Simulation summary

CH3CH2I adsorbed on Rh(111) precovered with 1.9 (MeCp) per nm², 1.57 nm² cell by optB88-vdW//rev-vdW-DF2 (remark: the same calculation in rev-vdW-DF2 missed its lab check on clean surfaces) → adsorption energy (negative if bound) -1.18 eV
RuTi (#221), vacancy-mediated migration of tantalum, Ti-site substitutional–vacancy pair, vacancy also on the Ti site by DFT (r2SCAN) (remark: this method missed its lab check) → activation energy of diffusion at a fixed vacancy concentration 3.24 eV
ordered Hf$_{0.5}$Zr$_{0.5}$O$_2$ (#7), nitrogen substitutional on oxygen, O site, 2 Hf + 1 Zr neighbours at a mean 2.11 Å, net moment 1 μB at charge +2 and 0 μB at charge +1, metastable form at charge +1 by DD-r2SCAN (remark: such values missed their lab check) → relaxation energy (charge +2, from the geometry of charge +1) 1.30 eV, Huang Rhys factor (charge +2, from the geometry of charge +1) 31, effective phonon energy (charge +2, along the +2/+1 configuration coordinate) 36 meV, relaxation energy (charge +1, from the geometry of charge +2) 1.26 eV, Huang Rhys factor (charge +1, from the geometry of charge +2) 34, effective phonon energy (charge +1, along the +2/+1 configuration coordinate) 32 meV
Si(100)-(2×1) slab with one OH at the same end of every dimer in a row and one H at the opposite end, C atom (in C12H31MoN4; bonded to 3 H and C; one of 6 alike) of reacted Mo(NtBu)2(NMe2)2 (turned into C12H31MoN4 (with H from the slab, on O)), adsorbed at an areal density of 0.42/nm² by r2SCAN+rVV10 (remark: the surface is metastable, as it has a lower form; other products may be lower) → bond length C-H 1.09 Å, bond length C-C 1.53 Å, height above the adsorbate-free surface's top heavy atom 5.6 Å
amorphous In-Ga-Zn oxide (In:Ga:Zn = 2:3:1), O atom (bonded to 3 Ga; 3.09 Å from the defect) at an O vacancy with one H 2.1 Å away (charge -1; as H on metal; the missing O was bonded to 1 In and 2 Ga; the metals nearest to the vacant site are Ga at 1.6 Å, Ga at 1.6 Å, In at 2.3 Å, Ga at 3.5 Å and Ga at 3.8 Å) by DFT (r2SCAN) (remark: such values missed their lab check; a learned potential made the glass; metals trap two of the electrons, and in HSE06 such forms are almost never as stable as charge +1) → quadrupole coupling C_Q of ¹⁷O 5.60 MHz, field-gradient asymmetry η 0.13
amorphous In-Zn oxide (In:Zn = 1:3), O atom (neighbours Zn at 1.87 Å (which has 3 O), Zn at 2.02 Å (4 O), Zn at 2.08 Å (4 O), In at 2.26 Å (5 O); 1.49 Å from the defect) at an O vacancy (charge +2; the missing O was bonded to 1 In and 3 Zn; nearest metals Zn at 2.1 Å, Zn at 2.1 Å, In at 2.5 Å, Zn at 2.8 Å and In at 3.3 Å) by DFT (r2SCAN) (remark: not checked against measurements; a learned potential made the glass; without the cell's charged background, about 0.2 eV higher per unit of positive charge; with the core hole its sign may differ) → initial-state O 1s binding-energy shift (relative to its element's mean in the defect-free film) 1.10 eV, initial-state O 1s binding-energy shift (relative to the same atom without the defect) 0.91 eV
gas-phase dissociation Cu(OH)(iPr-amd) → Cu(OH) + iPr-amd, iPr-amd: N,N'-diisopropylacetamidinato by ωB97M-V//ωB97X-D3(BJ) (remark: not checked against measurements) → bond dissociation energy at 0 K 2.76 eV
atomic Si adsorbed on stepped Ru(10$\bar{1}$5), lowest-energy site at a coverage of 1.0 Si/nm² by RPBE on rescaled rev-vdW-DF2 geometries (remark: the same calculation in rev-vdW-DF2 missed its lab check on pure metals) → adsorption energy (Si taken from solid Si, negative if exothermic) -1.92 eV
SiH$_2$I$_2$* → SiHI$_2$* + H* on Ru/Si-terminated CsCl-type RuSi(110) with 12.3 O/nm² preadsorbed, cell cross-section 0.97 nm^2 by harmonic transition-state theory on rev-vdW-DF2 (remark: this method missed its lab check on clean surfaces' barriers; the layer has a lower arrangement that the search missed; the surface itself rearranges; counts from the reactant's rearranged layer; the search may have missed a lower arrangement of the layer; may include a further rebuilding of the surface) → log10 of the reaction probability per collision from the gas (300 °C, if the layer doesn't block it) -7.5
a bilayer of GaSe-type Ga2SSe (Se-Ga-Ga-S from the bottom) on GaSe sliding from AbbA BaaB to AbbA CbbC stacking, sites lettered from the bottom, anions in capitals, strained to a common lattice by HSE06-D3(BJ) on r2SCAN+rVV10 geometries (remark: not checked against measurements) → change in the electrostatic potential step (vacuum above minus below) 0.3 mV, switchable 2D polarization (half the magnitude of the change in the vertical dipole per area) 0.001 pC/m
(101) surface of α-cristobalite SiO$_2$ with 4.9 Q³ silanols/nm², band of the O-H stretch of OH bonded to Hf (the highest in wavenumber of 3 such; one mode per cell) at the reacting site before the step Hf-O-H* + SiH(NMe2)3 → Hf-O-SiH(NMe2)2* + HNMe2 (earlier: HfCl4 binds at O-H and loses Cl as HCl, then H2O replaces the grafted group's Cl with OH, releasing HCl (three times)), supercell cross-section 1.6 nm² by DFT-PBEsol → mean length of the stretching bonds 0.964 Å
AlH(CH3) adsorbed on Al/Ni-terminated NiAl(110) precovered with 3.0 (EtCp) per nm², 1.64 nm² cell by RPBE//rev-vdW-DF2 (remark: the same calculation in rev-vdW-DF2 missed its lab check on clean surfaces; an adsorbed state may be short-lived) → formation energy (against Al(s) and CH4(g)) 0.44 eV
amorphous In-Zn oxide (In:Zn = 1:2), Zn atom (bonded to 4 O; 3.60 Å from the defect) at an O vacancy (charge +2; the missing O was bonded to 2 In and 2 Zn; nearest metals Zn at 2.2 Å, In at 2.5 Å, Zn at 2.6 Å, In at 2.6 Å and Zn at 3.3 Å) by DFT (r2SCAN) (remark: such values missed their lab check; a learned potential made the glass) → quadrupole coupling C_Q of ⁶⁷Zn 25.6 MHz, field-gradient asymmetry η 0.32
O vacancy near the SiO$_2$/Si$_{0.5}$Ge$_{0.5}$(001) interface, with Si$_{0.5}$Ge$_{0.5}$ strained to Si, 2.0 Å into the amorphous SiO2 from interface 1, total charge 0, reaction: Si-Si + HF → Si-F + H-Si by DFT (r2SCAN) (remark: one path at one site in one model; an end point may not be fully relaxed; more than one step, with one saddle converged; not checked against measurements) → energy of the transition state relative to the neutral site alone and HF in the gas 0.85 eV
amorphous indium gallium zinc oxide with an atomic ratio of In:Ga:Zn = 2:1:2, O atom (bonded to 2 In and 2 Zn; 3.76 Å from the defect) at an O vacancy with one H 3.2 Å away (charge -1; as H on metal; the missing O was bonded to 1 In, 1 Ga and 2 Zn; the metals nearest to the vacant site are Ga at 1.5 Å, In at 1.9 Å, Zn at 2.2 Å, In at 3.0 Å and In at 3.6 Å) by DFT (r2SCAN) (remark: such values missed their lab check; a learned potential made the glass; metals trap two of the electrons, and in HSE06 such forms are almost never as stable as charge +1) → quadrupole coupling C_Q of ¹⁷O -1.92 MHz, field-gradient asymmetry η 0.25
HCl on Al-terminated RuAl(100) with 5.6 Cl atoms per nm² preadsorbed, cell cross-section 1.07 nm^2 by RPBE//rev-vdW-DF2 (remark: the same calculation in rev-vdW-DF2 missed its lab check on clean surfaces; an adsorbed state may be short-lived; the search may have missed a lower arrangement of the layer; it binds differently on the clean surface) → change in adsorption energy from the clean surface (positive if weaker) -0.21 eV
tetragonal (P42/nmc) HfO2 with Al on 12.5% of the cation sites and Mo on 6.25% of the cation sites, stress-free, one quasi-random Hf26Al4Mo2O64 cell by r2SCAN+rVV10 (remark: the tetragonal cell is distorted, and is tetragonal only on average) → density 9.479 g/cm³, effective polar phonon frequency 261 cm-1
the reaction Si2H6* → SiH3SiH2* + H* on Mo(321) precovered with 10.8 F per nm², 1.11 nm² cell by optB88-vdW//rev-vdW-DF2 (remark: not checked against measurements; an adsorbate has partly split; an adsorbed state may be short-lived; it may split as it lands) → reaction energy (each species adsorbed separately) -0.09 eV
activated complex in the gas-phase protolytic reaction between SiH(CH$_3$)(OCH$_3$)$_2$ and CH$_3$OH that yields SiH(OCH$_3$)$_3$ and CH$_4$, reaction path with spin multiplicity 1 by ωB97X-D3(BJ) → H-C distance (forming bond) 1.44 Å, H-C Mayer bond order (forming bond) 0.37
the gas-phase protolysis WBr5 + HI → WBr4I + HBr by transition-state theory with Eckart tunneling on PW6B95-D3(BJ)//ωB97X-D3(BJ) (remark: the same calculation in ωB97M-V missed its lab check on rates; strong spin-orbit coupling is left out) → log10 of the rate constant in cm³ molecule⁻¹ s⁻¹ (100 °C, high-pressure limit) -15.3, log10 of the rate constant in cm³ molecule⁻¹ s⁻¹ (200 °C, high-pressure limit) -15.0, log10 of the rate constant in cm³ molecule⁻¹ s⁻¹ (300 °C, high-pressure limit) -14.8, log10 of the rate constant in cm³ molecule⁻¹ s⁻¹ (400 °C, high-pressure limit) -14.6
bare Pt(111), reaction H2O → OH* + H* (dissociative adsorption), 1.07 nm² cell by transition-state theory on r2SCAN+rVV10 (remark: this method missed its lab check on barriers; its electronic state is in doubt) → log10 of the rate constant of crossing the barrier in s⁻¹ (from the adsorbed state, 300 °C) 4.8, log10 of the rate constant of crossing the barrier in s⁻¹ (from the adsorbed state, 400 °C) 5.8
amorphous indium gallium zinc oxide with an atomic ratio of In:Ga:Zn = 1:4:1, O atom (bonded to 2 In and 1 Ga; 3.02 Å from the defect) at an O vacancy holding one H (charge +1; as H on metal; the missing O was bonded to 3 Ga; nearest metals Ga at 1.8 Å, Ga at 2.0 Å, Ga at 2.5 Å, Ga at 3.4 Å and In at 3.6 Å) by LAK on r2SCAN geometries (remark: such values missed their lab check; a learned potential made the glass) → quadrupole coupling C_Q of ¹⁷O 5.42 MHz
Ni$_2$Si (dinickel silicide) (#62), vacancy-mediated migration of vanadium, Ni sublattice, paired with V_Ni, lattice parameters b < a < c, rich limits at the elemental references or the onset of spontaneous vacancy formation, other compounds not considered by DFT (r2SCAN) (remark: this method missed its lab check; diffusion in real samples may be far faster) → activation energy of diffusion with equilibrium vacancies (Ni-rich) 2.74 eV, activation energy of diffusion with equilibrium vacancies (Si-rich) 1.95 eV
sphalerite-type AlN with 6.25% Ca occupancy of the cation sites and a compensating vacancy fraction of 2.08% on the N sites, stress-free, Al$_{45}$Ca$_3$N$_{47}$ SQS supercell, one configuration by HSE06 on r2SCAN+rVV10 geometries (remark: not checked against measurements) → highest filled level relative to the wurtzite phase's (aligned at the anions) 0.23 eV, lowest empty level relative to the wurtzite phase's (aligned at the anions) -0.86 eV